Computed values

amorphous Ga-Zn-O with Ga:Zn = 1:2, Zn atom (bonded to 3 O and 1 H; to 4 O without the defect; 1.70 Å from the defect) at an O vacancy holding one H (charge -1; as H on metal; the missing O was bonded to 4 Zn; nearest metals Zn at 1.7 Å, Zn at 2.0 Å, Zn at 2.3 Å, Zn at 2.7 Å and Zn at 3.3 Å) by r²SCAN (remark: such values missed their lab check; a learned potential made the glass; it may ionize in a larger cell; metals trap two of the electrons, and in HSE06 such forms are almost never as stable as charge +1; includes a lasting rearrangement of the glass) -> ⁶⁷Zn NMR quadrupolar coupling parameter C_Q 21.5 MHz, EFG asymmetry parameter η 0.19
amorphous Ga-Zn-O with Ga:Zn = 1:5, Zn atom (bonded to 4 O at 1.89 to 1.99 Å), defect-free quenched configuration #4 by HSE06 on r²SCAN geometries (remark: such values missed their lab check; a learned potential made the glass; the sign means little, as η is near 1) -> ⁶⁷Zn NMR quadrupolar coupling parameter C_Q -17.8 MHz
amorphous In-Zn-O with In:Zn = 1:2, Zn atom (bonded to 4 O; 2.41 Å from the defect) at interstitial H (charge +1; as a hydroxyl; nearest metals Zn at 2.3 Å, Zn at 2.4 Å, In at 2.5 Å, Zn at 2.5 Å and Zn at 2.6 Å) by HSE06 on r²SCAN geometries (remark: such values missed their lab check; a learned potential made the glass) -> ⁶⁷Zn NMR quadrupolar coupling parameter C_Q 16.6 MHz
amorphous In-Zn oxide (In:Zn = 1:5), Zn atom (bonded to 3 O; to 4 O without the defect; 3.87 Å from the defect) at an O vacancy (charge +2; the missing O was bonded to 1 In and 3 Zn; nearest metals Zn at 2.0 Å, Zn at 2.2 Å, Zn at 2.5 Å, In at 2.6 Å and In at 3.3 Å) by LAK on r²SCAN geometries (remark: such values missed their lab check; a learned potential made the glass) -> ⁶⁷Zn NMR quadrupolar coupling parameter C_Q 56.5 MHz
amorphous In-Zn-O with In:Zn = 1:3, Zn atom (bonded to 4 O at 1.95 to 2.00 Å) (the higher in coupling of 2 such), defect-free quenched configuration #7 by r²SCAN (remark: such values missed their lab check; a learned potential made the glass) -> ⁶⁷Zn NMR quadrupolar coupling parameter C_Q 17.0 MHz, EFG asymmetry parameter η 0.40
amorphous Ga-Zn-O with Ga:Zn = 1:1, Zn atom (bonded to 4 O; 3.57 Å from the defect) at interstitial H (charge -1; as a hydroxyl; nearest metals Zn at 2.2 Å, Zn at 2.5 Å, Ga at 2.7 Å, Ga at 2.8 Å and Ga at 3.0 Å) by r²SCAN (remark: such values missed their lab check; a learned potential made the glass; metals trap two of the electrons) -> ⁶⁷Zn NMR quadrupolar coupling parameter C_Q 23.6 MHz, EFG asymmetry parameter η 0.76
amorphous Ga-Zn-O with Ga:Zn = 2:1, Zn atom (with a share of the trapped electrons; neighbours O at 1.90, 2.01 and 2.46 Å; nearest metal Ga at 2.36 Å; 2.55 Å from the defect) at interstitial H (charge -1; as a hydroxyl; nearest metals Ga at 2.4 Å, Zn at 2.5 Å, Zn at 2.6 Å, Zn at 2.6 Å and Ga at 2.7 Å) by HSE06 on r²SCAN geometries (remark: such values missed their lab check; a learned potential made the glass; metals trap two of the electrons; includes a lasting rearrangement of the glass) -> ⁶⁷Zn NMR quadrupolar coupling parameter C_Q 40.0 MHz, EFG asymmetry parameter η 0.64